Q: What does r2SCAN give for the Σ17 (410)[001] symmetric tilt grain boundary in bcc W?
A: The shortest W-W contact is 2.58 Å.